Computed values

second transition state for Sn–O bond cleavage in Sn(OH)3-OSn(OH)3 (SnO2 cluster model) by H3PO4 in aqueous solution, 3 further explicit waters, etchant at 1 mol/L, a path on which the metal first binds the new group; at this point: Sn-O breaks | B3LYP-D4/C-PCM | Sn-O bond distance (bond to the leaving group): 3.432 angstrom | magnitude of the unstable-mode frequency: 69 1/cm
entrance-channel complex of the gas-phase HfH3(CH3O) + AlH3 → HfH4 + AlH2(CH3O) exchange reaction, singlet | ωB97M-V//ωB97X-D3(BJ) (remark: not checked against measurements) | relative enthalpy at 298 K (vs. separated reactants): -163.1 kJ/mol
the reaction CH3OH* → CH2OH* + H* on Ir(111) precovered with 1.9 (EtCp) per nm², 1.61 nm² cell | harmonic transition-state theory on r2SCAN+rVV10//rev-vdW-DF2 (remark: the same calculation in rev-vdW-DF2 missed its lab check on clean surfaces' barriers) | log10(k1/s⁻¹), forward step, T = 200 °C: 5.9 | log10(k1/s⁻¹), forward step, T = 300 °C: 6.9 | log10(k1/s⁻¹), forward step, T = 400 °C: 7.6 | log₁₀(k_−1/s⁻¹), reverse step, per site with θ = 1 for each reacting adsorbate, T = 300 °C: 6.7
the reaction CH3CH2I* → C2H5* + I* on Mo(110) precovered with 2.7 CH2CHCH2 per nm², 1.12 nm² cell | harmonic transition-state theory on optB88-vdW//rev-vdW-DF2 (remark: the same calculation in rev-vdW-DF2 missed its lab check on clean surfaces' barriers; any barrier to entering the layer is left out) | log10(sr) at 300 °C, with sr the reactive sticking coefficient without blocking by the layer: 0.0
amorphous GeS2, one HF molecule, at one cell's lowest site, centred 2.86 Å from the nearest atom of the undisturbed glass, closest contact H to S 2.09 Å | rev-vdW-DF2 on r2SCAN+rVV10 geometries (remark: not checked against measurements; a learned potential made the glass) | ΔE_sol (free gas → dissolved state, negative if exothermic): -0.43 eV
hydroxylated (111) surface of bixbyite-type In2O3 with a bridging OH coverage of 3.4 nm⁻², surface In atom (bonded to 5 O, and to O of the adsorbate; 1.4 Å below the adsorbate-free surface's top heavy atom; one of 2 alike) beside the adsorbed product of the step OH* + HCOOH → O2CH* + H2O, coverage 0.56 per nm² | r2SCAN ΔSCF on r2SCAN+rVV10 geometries (remark: its calibration, in a metal, may not carry over; the product may have lower forms) | In 3d5/2 core ionization energy (relative to the vacuum level of the surface with no adsorbate, calibrated using one experimental peak): 448.39 eV
zinc-blende InP (space group F-43m), Nb on In's site, net spin 0 μB at charge +2 and 1 μB at charge +1 | r2SCAN + one-dimensional multiphonon theory with HSE06 coupling (remark: other routes probably dominate; such values missed their lab check badly, and real capture can be far faster) | hole capture cross-section σp at 300 K via direct multiphonon emission, defect charge q = +1 before capture: 6.7e-20 cm²
the first transition state in the aqueous cleavage of the Sn-O bond of Sn(CH3)(OH)2-OSn(OH)2CH3 (a cluster model of a tin-oxo resist) by H2O2 (keeping its O-O bond), 3 further explicit waters, etchant at 1 mol/L, a path on which the metal first binds the new group; at this point: Sn-O forms | ωB97M-V/SMD//B3LYP-D4 | Wiberg bond order between the central Sn and the leaving O: 0.37 | charge of the central Sn in Knizia's intrinsic atomic orbital scheme: 1.85 e | IAO atomic charge on the departing O atom: -0.86 e | WBI(Sn–O, forming): 0.04
single B atom on suspended monolayer h-BN with a tetravacancy formed by removing one N and its three nearest neighbours, its 6 edge atoms substituted by O, where it lands | r2SCAN+rVV10 (remark: bonds of the sheet break open) | total magnetization: 1 Bohr magnetons
Ga_Mo defect in a free-standing 2H-MoTe2 monolayer | rev-vdW-DF2 (remark: such values missed their lab check) | (-/2-) CTL above the VBM: 1.26 eV | (-/2-) CTL below the CBM: -0.15 eV | ε(-1/-2) − E_vac: -3.82 eV
α-cristobalite SiO2(101) with 4.9 single silanols per nm², C atom (in C3H9O2Si; bonded to 3 H and O; one of 2 alike) of the adsorbed product of the step O-H* + SiMe(OMe)3 → O-SiMe(OMe)2* + MeOH, coverage 0.61 per nm² | PBEsol ΔSCF on r2SCAN+rVV10 geometries (remark: its lab check passed, but had no case like this; the product may have lower forms) | C 1s core ionization energy (relative to the vacuum level of the surface with no adsorbate, calibrated using one experimental peak): 292.32 eV
Sb2Te3, recoiling Sb atom, tetradymite structure, bonded to 6 Te, 140-atom cell at 0 K, at r2SCAN+rVV10's lattice, kicked along [-0.38 -0.62 1 0.15], 31° from pointing at a bonded neighbour, on a line that passes 1.5 Å from the Te atom 2.6 Å ahead, one trajectory after a recoil of 7.57 eV | r2SCAN molecular dynamics | number of surviving interstitials, off-site atoms and antisites: 1 | number of same-species replacements: 0.00 | final PKA displacement: 2.6 angstrom